{"formula": "Ba2Zn2As2O", "sg": "C2/m", "xc": "DFT-r2SCAN", "number of electrons in occupied 4p states per As atom": 4.8, "normalized first moment of the occupied As 4p projected density of states about the VBM [eV]": -1.87, "number of electrons in occupied 2p states per O atom": 5.3, "normalized first moment of the occupied O 2p projected density of states about the VBM [eV]": -3.48}
{"formula": "tetragonal Ba2CuZnO4", "sg": "P4/mmm", "xc": "r²SCAN+U", "number of electrons in occupied 2p states per O atom": 5.3, "normalized first moment of the occupied O 2p projected density of states about the VBM [eV]": -2.59}
{"formula": "monoclinic MnRhAs6", "sg": "C2/m", "xc": "DFT-r2SCAN", "number of electrons in occupied 3d states per Mn atom": 5.6, "manganese 3d band centre (filled states only, Fermi level at zero) [eV]": -3.16, "number of electrons in occupied 4d states per Rh atom": 8.2, "rhodium 4d band centre (filled states only, Fermi level at zero) [eV]": -3.34, "number of electrons in occupied 4s states per As atom": 1.7, "arsenic 4s band centre (filled states only, Fermi level at zero) [eV]": -11.35}
{"formula": "K2ZnGe2O6", "sg": "C2221", "xc": "DFT-r2SCAN", "number of electrons in occupied 3p states per K atom": 6.0, "normalized first moment of the occupied K 3p projected density of states about the VBM [eV]": -11.57, "number of electrons in occupied 3d states per Zn atom": 9.9, "normalized first moment of the occupied Zn 3d projected density of states about the VBM [eV]": -3.70, "number of electrons in occupied 4s states per Ge atom": 0.5, "normalized first moment of the occupied Ge 4s projected density of states about the VBM [eV]": -6.97}
{"formula": "orthorhombic Ba5Ta2O10", "sg": "Cmc21", "xc": "DFT-r2SCAN", "number of electrons in occupied 5p states per Ba atom": 5.9, "normalized first moment of the occupied Ba 5p projected density of states about the VBM [eV]": -11.08, "number of electrons in occupied 5d states per Ta atom": 2.4, "normalized first moment of the occupied Ta 5d projected density of states about the VBM [eV]": -3.67, "number of electrons in occupied 2p states per O atom": 5.2, "normalized first moment of the occupied O 2p projected density of states about the VBM [eV]": -2.10}
{"formula": "tetragonal PdAl5", "sg": "I4/mcm", "xc": "DFT-r2SCAN", "number of electrons in occupied 4d states per Pd atom": 9.3, "palladium 4d band centre (filled states only, Fermi level at zero) [eV]": -5.06, "number of electrons in occupied 3p states per Al atom": 2.1, "aluminum 3p band centre (filled states only, Fermi level at zero) [eV]": -4.03}
{"formula": "C13H16N2S", "sg": "P-1", "xc": "r²SCAN+rVV10", "number of electrons in occupied 3p states per S atom": 4.4, "normalized first moment of the occupied S 3p projected density of states about the VBM [eV]": -1.24}
{"formula": "monoclinic V2Ir3Pt3", "sg": "Pm", "xc": "DFT-r2SCAN", "number of electrons in occupied 3d states per V atom": 3.8, "vanadium 3d band centre (filled states only, Fermi level at zero) [eV]": -2.68, "number of electrons in occupied 5d states per Ir atom": 7.9, "iridium 5d band centre (filled states only, Fermi level at zero) [eV]": -3.76, "number of electrons in occupied 5d states per Pt atom": 8.8, "platinum 5d band centre (filled states only, Fermi level at zero) [eV]": -4.52}
{"formula": "hexagonal Sc3CoIn3Sn2", "sg": "P-62m", "xc": "DFT-r2SCAN", "number of electrons in occupied 3d states per Sc atom": 1.9, "scandium 3d band centre (filled states only, Fermi level at zero) [eV]": -1.91, "number of electrons in occupied 3d states per Co atom": 7.9, "cobalt 3d band centre (filled states only, Fermi level at zero) [eV]": -1.91, "number of electrons in occupied 5s states per In atom": 1.1, "indium 5s band centre (filled states only, Fermi level at zero) [eV]": -6.42}
{"formula": "orthorhombic LaFeHf2N4", "sg": "Cmcm", "xc": "DFT-r2SCAN", "number of electrons in occupied 5d states per La atom": 1.5, "lanthanum 5d band centre (filled states only, Fermi level at zero) [eV]": -3.97, "number of electrons in occupied 4f states per La atom": 0.3, "lanthanum 4f band centre (filled states only, Fermi level at zero) [eV]": -2.69, "number of electrons in occupied 3d states per Fe atom": 6.5, "iron 3d band centre (filled states only, Fermi level at zero) [eV]": -2.74}
{"formula": "hexagonal Zr5NiAs3", "sg": "P63/mcm", "xc": "DFT-r2SCAN", "number of electrons in occupied 4d states per Zr atom": 3.2, "zirconium 4d band centre (filled states only, Fermi level at zero) [eV]": -2.29, "number of electrons in occupied 3d states per Ni atom": 8.8, "nickel 3d band centre (filled states only, Fermi level at zero) [eV]": -2.18, "number of electrons in occupied 4s states per As atom": 1.5, "arsenic 4s band centre (filled states only, Fermi level at zero) [eV]": -11.80}
{"formula": "orthorhombic Sb3As", "sg": "Pmm2", "xc": "r²SCAN+rVV10", "number of electrons in occupied 4p states per As atom": 3.4, "arsenic 4p band centre (filled states only, Fermi level at zero) [eV]": -3.32}
{"formula": "Tl2Fe(CO3)2", "sg": "C2/m", "xc": "r²SCAN+U+rVV10", "number of electrons in occupied 6s states per Tl atom": 1.8, "normalized first moment of the occupied Tl 6s projected density of states about the VBM [eV]": -4.12, "number of electrons in occupied 6p states per Tl atom": 0.7, "normalized first moment of the occupied Tl 6p projected density of states about the VBM [eV]": -4.84, "number of electrons in occupied 3d states per Fe atom": 6.2, "normalized first moment of the occupied Fe 3d projected density of states about the VBM [eV]": -3.41}
{"formula": "SrSnS2", "sg": "P21/c", "xc": "r²SCAN+rVV10", "number of electrons in occupied 5s states per Sn atom": 1.7, "normalized first moment of the occupied Sn 5s projected density of states about the VBM [eV]": -5.62, "number of electrons in occupied 5p states per Sn atom": 1.9, "number of electrons in occupied 3p states per S atom": 5.0, "normalized first moment of the occupied S 3p projected density of states about the VBM [eV]": -2.73}
{"formula": "hexagonal RbGa(HPO3)2", "sg": "P63mc", "xc": "DFT-r2SCAN", "number of electrons in occupied 4p states per Rb atom": 6.0, "normalized first moment of the occupied Rb 4p projected density of states about the VBM [eV]": -8.55, "number of electrons in occupied 4s states per Ga atom": 0.5, "normalized first moment of the occupied Ga 4s projected density of states about the VBM [eV]": -7.74, "number of electrons in occupied 4p states per Ga atom": 0.8, "normalized first moment of the occupied Ga 4p projected density of states about the VBM [eV]": -5.48}
{"formula": "orthorhombic PdRhTe3", "sg": "Cmc21", "xc": "DFT-r2SCAN", "number of electrons in occupied 5p states per Te atom": 4.0, "tellurium 5p band centre (filled states only, Fermi level at zero) [eV]": -4.05}
{"formula": "trigonal CaBiSbO6", "sg": "P-31c", "xc": "DFT-r2SCAN", "number of electrons in occupied 6s states per Bi atom": 1.0, "normalized first moment of the occupied Bi 6s projected density of states about the VBM [eV]": -8.56, "number of electrons in occupied 6p states per Bi atom": 1.1, "normalized first moment of the occupied Bi 6p projected density of states about the VBM [eV]": -3.64, "number of electrons in occupied 5s states per Sb atom": 0.7, "normalized first moment of the occupied Sb 5s projected density of states about the VBM [eV]": -7.20}
{"formula": "monoclinic Nb2V4Sn3C3", "sg": "C2/c", "xc": "DFT-r2SCAN", "number of electrons in occupied 5p states per Sn atom": 2.8, "tin 5p band centre (filled states only, Fermi level at zero) [eV]": -3.84, "number of electrons in occupied 2p states per C atom": 3.3, "carbon 2p band centre (filled states only, Fermi level at zero) [eV]": -4.48}
{"formula": "monoclinic Mg5SnCl12", "sg": "C2/m", "xc": "r²SCAN+rVV10", "number of electrons in occupied 5s states per Sn atom": 2.0, "normalized first moment of the occupied Sn 5s projected density of states about the VBM [eV]": -4.45, "number of electrons in occupied 5p states per Sn atom": 1.4, "number of electrons in occupied 3p states per Cl atom": 5.7, "normalized first moment of the occupied Cl 3p projected density of states about the VBM [eV]": -3.02}
{"formula": "rhombohedral AgSn2Sb", "sg": "R-3m", "xc": "r²SCAN+rVV10", "number of electrons in occupied 5s states per Sb atom": 1.7, "antimony 5s band centre (filled states only, Fermi level at zero) [eV]": -9.16, "number of electrons in occupied 5p states per Sb atom": 3.3, "antimony 5p band centre (filled states only, Fermi level at zero) [eV]": -3.07}
{"formula": "YbPtIn", "sg": "P-62m", "xc": "DFT-r2SCAN", "number of electrons in occupied 5s states per In atom": 1.0, "indium 5s band centre (filled states only, Fermi level at zero) [eV]": -5.97, "number of electrons in occupied 5p states per In atom": 2.0, "indium 5p band centre (filled states only, Fermi level at zero) [eV]": -2.98}
{"formula": "tetragonal BaSrCa2Rh", "sg": "P4/mmm", "xc": "DFT-r2SCAN", "number of electrons in occupied 5p states per Ba atom": 6.0, "barium 5p band centre (filled states only, Fermi level at zero) [eV]": -14.80, "number of electrons in occupied 4d states per Rh atom": 9.1, "rhodium 4d band centre (filled states only, Fermi level at zero) [eV]": -1.71}
{"formula": "monoclinic LaPtH5", "sg": "C2/c", "xc": "DFT-r2SCAN", "number of electrons in occupied 5d states per La atom": 1.8, "lanthanum 5d band centre (filled states only, Fermi level at zero) [eV]": -4.32, "number of electrons in occupied 4f states per La atom": 0.2, "lanthanum 4f band centre (filled states only, Fermi level at zero) [eV]": -3.17, "number of electrons in occupied 5d states per Pt atom": 8.8, "platinum 5d band centre (filled states only, Fermi level at zero) [eV]": -5.16}
{"formula": "monoclinic RbPbPO4", "sg": "P21/m", "xc": "DFT-r2SCAN", "number of electrons in occupied 4p states per Rb atom": 6.0, "normalized first moment of the occupied Rb 4p projected density of states about the VBM [eV]": -8.79, "number of electrons in occupied 6s states per Pb atom": 1.8, "normalized first moment of the occupied Pb 6s projected density of states about the VBM [eV]": -5.17, "number of electrons in occupied 6p states per Pb atom": 1.0, "normalized first moment of the occupied Pb 6p projected density of states about the VBM [eV]": -2.84}
{"formula": "monoclinic Zn3Ga2Sn", "sg": "C2/m", "xc": "DFT-r2SCAN", "number of electrons in occupied 3d states per Zn atom": 10, "zinc 3d band centre (filled states only, Fermi level at zero) [eV]": -7.83, "number of electrons in occupied 4s states per Ga atom": 1.4, "gallium 4s band centre (filled states only, Fermi level at zero) [eV]": -5.95, "number of electrons in occupied 4p states per Ga atom": 2.4, "gallium 4p band centre (filled states only, Fermi level at zero) [eV]": -3.80}
{"formula": "monoclinic Sc4Nb2Ga3C3", "sg": "C2/c", "xc": "DFT-r2SCAN", "number of electrons in occupied 3d states per Sc atom": 1.7, "scandium 3d band centre (filled states only, Fermi level at zero) [eV]": -2.14, "number of electrons in occupied 4d states per Nb atom": 4.0, "number of electrons in occupied 4s states per Ga atom": 1.2, "gallium 4s band centre (filled states only, Fermi level at zero) [eV]": -5.91, "number of electrons in occupied 4p states per Ga atom": 2.3}
{"formula": "cubic ZrCoRuAl", "sg": "F-43m", "xc": "DFT-r2SCAN", "number of electrons in occupied 4d states per Zr atom": 3.1, "normalized first moment of the occupied Zr 4d projected density of states about the VBM [eV]": -2.94, "number of electrons in occupied 3d states per Co atom": 7.9, "normalized first moment of the occupied Co 3d projected density of states about the VBM [eV]": -1.93, "number of electrons in occupied 4d states per Ru atom": 7.5, "normalized first moment of the occupied Ru 4d projected density of states about the VBM [eV]": -2.59}
{"formula": "monoclinic C7H7BrN2O", "sg": "P21", "xc": "r²SCAN+rVV10", "number of electrons in occupied 2p states per C atom": 2.6, "normalized first moment of the occupied C 2p projected density of states about the VBM [eV]": -5.08, "number of electrons in occupied 1s states per H atom": 0.6, "normalized first moment of the occupied H 1s projected density of states about the VBM [eV]": -6.80, "number of electrons in occupied 2p states per O atom": 4.8, "normalized first moment of the occupied O 2p projected density of states about the VBM [eV]": -3.45}
{"formula": "monoclinic Ba2RhOF6", "sg": "Cc", "xc": "DFT-r2SCAN", "number of electrons in occupied 5p states per Ba atom": 5.9, "normalized first moment of the occupied Ba 5p projected density of states about the VBM [eV]": -10.50, "number of electrons in occupied 4d states per Rh atom": 6.8, "normalized first moment of the occupied Rh 4d projected density of states about the VBM [eV]": -3.20, "number of electrons in occupied 2p states per O atom": 4.8, "normalized first moment of the occupied O 2p projected density of states about the VBM [eV]": -3.58}
{"formula": "monoclinic C7H5BrO2", "sg": "P21/c", "xc": "r²SCAN+rVV10", "number of electrons in occupied 4p states per Br atom": 5.0, "normalized first moment of the occupied Br 4p projected density of states about the VBM [eV]": -2.53}
{"formula": "monoclinic NaCr(SeO4)2", "sg": "C2/m", "xc": "DFT-r2SCAN", "number of electrons in occupied 3d states per Cr atom": 4.0, "normalized first moment of the occupied Cr 3d projected density of states about the VBM [eV]": -2.04, "number of electrons in occupied 4p states per Se atom": 1.4, "normalized first moment of the occupied Se 4p projected density of states about the VBM [eV]": -6.52, "number of electrons in occupied 2p states per O atom": 4.9, "normalized first moment of the occupied O 2p projected density of states about the VBM [eV]": -3.44}
{"formula": "BaYCuS3", "sg": "Cmcm", "xc": "DFT-r2SCAN", "number of electrons in occupied 5p states per Ba atom": 6.0, "normalized first moment of the occupied Ba 5p projected density of states about the VBM [eV]": -12.84, "number of electrons in occupied 4d states per Y atom": 1.9, "number of electrons in occupied 3d states per Cu atom": 9.7, "normalized first moment of the occupied Cu 3d projected density of states about the VBM [eV]": -1.75, "number of electrons in occupied 3p states per S atom": 5.0}